Relaxed structures from a DFT study of RuCpEt(CO)2 adsorbed on Mo(110), with half a layer of O in threefold hollows (2×1)

They can include metastable forms and reference structures, such as a clean host or a free molecule. Learned potentials proposed many of the starting structures, and made any amorphous part.

A slab (C9H10Mo64O10Ru), relaxed in r2SCAN+rVV10 with the first 32 atoms held:
94
Lattice="10.8912 0 0 -3.6304 10.2683 0 0 0 29" pbc="T T F"
Mo 0.908 1.284 5
Mo 3.63 1.284 5
Mo 6.353 1.284 5
Mo 9.076 1.284 5
Mo 0 3.851 5
Mo 2.723 3.851 5
Mo 5.446 3.851 5
Mo 8.168 3.851 5
Mo -0.908 6.418 5
Mo 1.815 6.418 5
Mo 4.538 6.418 5
Mo 7.261 6.418 5
Mo -1.815 8.985 5
Mo 0.908 8.985 5
Mo 3.63 8.985 5
Mo 6.353 8.985 5
Mo 0 0 7.223
Mo 2.723 0 7.223
Mo 5.446 0 7.223
Mo 8.168 0 7.223
Mo -0.908 2.567 7.223
Mo 1.815 2.567 7.223
Mo 4.538 2.567 7.223
Mo 7.261 2.567 7.223
Mo -1.815 5.134 7.223
Mo 0.908 5.134 7.223
Mo 3.63 5.134 7.223
Mo 6.353 5.134 7.223
Mo -2.723 7.701 7.223
Mo 0 7.701 7.223
Mo 2.723 7.701 7.223
Mo 5.446 7.701 7.223
Mo 9.046 1.285 9.393
Mo 8.155 3.878 9.405
Mo 1.798 6.419 9.437
Mo 7.249 6.444 9.414
Mo 0.897 9.004 9.449
Mo 6.334 8.995 9.399
Mo 0.901 1.286 9.456
Mo 3.637 1.304 9.489
Mo 6.328 1.319 9.492
Mo -0.004 3.847 9.476
Mo 2.725 3.849 9.47
Mo 5.434 3.884 9.498
Mo -0.899 6.419 9.486
Mo 4.544 6.446 9.459
Mo -1.809 8.992 9.475
Mo 3.598 9.002 9.49
Mo 10.732 0.051 11.568
Mo 7.268 2.54 11.645
Mo 9.848 2.646 11.58
Mo 3.539 5.238 11.632
Mo 8.987 5.218 11.617
Mo 2.631 7.793 11.628
Mo 8.054 7.757 11.612
Mo 5.345 0.036 11.748
Mo 1.762 2.487 11.724
Mo 0.938 5.118 11.741
Mo 6.369 5.101 11.659
Mo 0.011 7.648 11.692
Mo 5.462 7.657 11.674
Mo -0.948 10.202 11.664
Mo 4.555 10.227 11.666
Mo 4.331 2.62 11.949
O 1.201 0.808 12.779
O 6.922 0.954 12.828
O 0.293 3.43 12.809
O -0.518 6.045 12.836
O 5.019 6.066 12.826
O -1.426 8.581 12.807
O 4.033 8.595 12.813
O 6.029 3.534 12.852
C 3.045 3.823 13.432
O 2.45 4.961 13.501
C 4.367 1.161 13.672
O 1.105 10.266 13.863
Ru 3.304 2.405 14.649
H 5.233 4.281 14.68
H 0.353 2.106 14.854
H -1.829 10.105 14.943
H 6.542 2.21 15.12
C 1.984 0.728 15.523
C 1.211 1.929 15.481
C 4.928 3.603 15.467
C 6.092 2.767 15.943
H 4.475 4.195 16.262
C 3.049 0.922 16.439
C 1.812 2.871 16.35
H 6.868 3.42 16.363
H 1.481 3.884 16.521
H 3.825 0.208 16.67
H 5.816 2.049 16.719
C 2.954 2.246 16.931
H 3.636 2.702 17.63

A slab (C9H10Mo64O10Ru), relaxed in r2SCAN+rVV10 with the first 32 atoms held:
94
Lattice="10.8912 0 0 -3.6304 10.2683 0 0 0 29" pbc="T T F"
Mo 0.908 1.284 5
Mo 3.63 1.284 5
Mo 6.353 1.284 5
Mo 9.076 1.284 5
Mo 0 3.851 5
Mo 2.723 3.851 5
Mo 5.446 3.851 5
Mo 8.168 3.851 5
Mo -0.908 6.418 5
Mo 1.815 6.418 5
Mo 4.538 6.418 5
Mo 7.261 6.418 5
Mo -1.815 8.985 5
Mo 0.908 8.985 5
Mo 3.63 8.985 5
Mo 6.353 8.985 5
Mo 0 0 7.223
Mo 2.723 0 7.223
Mo 5.446 0 7.223
Mo 8.168 0 7.223
Mo -0.908 2.567 7.223
Mo 1.815 2.567 7.223
Mo 4.538 2.567 7.223
Mo 7.261 2.567 7.223
Mo -1.815 5.134 7.223
Mo 0.908 5.134 7.223
Mo 3.63 5.134 7.223
Mo 6.353 5.134 7.223
Mo -2.723 7.701 7.223
Mo 0 7.701 7.223
Mo 2.723 7.701 7.223
Mo 5.446 7.701 7.223
Mo 3.619 1.3 9.447
Mo 9.061 1.3 9.405
Mo 8.136 3.851 9.395
Mo 7.248 6.444 9.409
Mo 0.891 8.985 9.439
Mo 6.339 9.01 9.413
Mo 0.911 1.291 9.478
Mo 6.321 1.3 9.491
Mo -0.005 3.853 9.461
Mo 2.728 3.864 9.476
Mo 5.421 3.883 9.493
Mo -0.92 6.418 9.473
Mo 1.817 6.421 9.459
Mo 4.524 6.445 9.497
Mo -1.808 8.985 9.484
Mo 3.638 9.014 9.46
Mo 5.353 0.09 11.628
Mo 10.778 0.052 11.612
Mo 9.83 2.631 11.582
Mo 8.932 5.2 11.588
Mo 2.635 7.79 11.637
Mo 8.083 7.789 11.617
Mo 1.784 2.508 11.671
Mo 7.277 2.529 11.671
Mo 4.428 2.604 11.747
Mo 0.838 5.058 11.682
Mo 6.355 5.102 11.651
Mo 0.047 7.683 11.748
Mo 5.461 7.677 11.654
Mo -0.894 10.211 11.693
Mo 4.553 10.231 11.674
Mo 3.429 5.189 11.913
O 1.293 0.882 12.796
O 6.752 0.894 12.815
O 0.327 3.412 12.78
O 6 3.51 12.838
O -0.615 5.993 12.792
O -1.421 8.608 12.835
O 4.102 8.641 12.828
O 5.132 6.122 12.851
C 2.145 6.264 13.423
O 1.563 7.425 13.487
C 3.48 3.708 13.767
O 3.775 2.523 13.862
H 1.121 3.255 14.705
Ru 2.983 5.209 14.772
H 4.477 7.791 14.932
H -0.28 5.309 14.986
H 5.904 5.53 15.258
C 1.356 3.981 15.476
C 4.232 6.974 15.594
C 0.126 4.779 15.848
C 4.983 5.774 15.763
H -0.658 4.106 16.219
H 1.77 3.432 16.324
C 3.063 6.879 16.393
H 2.278 7.617 16.462
H 0.313 5.519 16.631
C 4.28 4.936 16.667
H 4.576 3.949 16.983
C 3.087 5.617 17.039
H 2.326 5.235 17.7
